First-principles data

## second saddle point on the path by which HF and H3O⁺ together cleave the Ga–N bond of the GaN model compound Ga(OH)2(H2O)-NHGa(OH)2(H2O) in water, 3 further explicit waters, etchant at 1 mol/L, its parts already together, a path on which the metal first binds the new group; at this point: Ga-N breaks
ωB97M-V/SMD//B3LYP-D4 results
Ga-N Wiberg bond order (bond to the leaving group): 0.11
charge of the central Ga in Knizia's intrinsic atomic orbital scheme: 1.44 e
IAO charge q(N) of the leaving atom: -0.99 e

## intermediate in the aqueous cleavage of the Ga-N bond of [Ga(OH)3-NH2]⁻ (a cluster model of GaN in an alkali) by F⁻, 3 further explicit waters, etchant at 1 mol/L, a path on which the metal first binds the new group; at this point: with the bond whole and a new group other than water on the metal
ωB97M-V/SMD//B3LYP-D4 results
remark: continuum solvation is poor at so high a charge
Ga-N Wiberg bond order (bond to the leaving group): 0.38
charge of the central Ga in Knizia's intrinsic atomic orbital scheme: 1.29 e
IAO charge q(N) of the leaving atom: -0.79 e
Wiberg index of the Ga–F bond just formed: 0.43

## first transition state in the aqueous cleavage of the Ga-N bond of [Ga(OH)3-NH2]⁻ (a cluster model of GaN in an alkali) by HF with H3O⁺, 3 further explicit waters, etchant at 1 mol/L, its parts already together, a path on which the metal first binds the new group; at this point: Ga-F forms
ωB97M-V/SMD//B3LYP-D4 results
Ga-N Wiberg bond order (bond to the leaving group): 0.46
charge of the central Ga in Knizia's intrinsic atomic orbital scheme: 1.35 e
IAO charge q(N) of the leaving atom: -0.78 e
forming-bond Ga–F Wiberg index: 0.12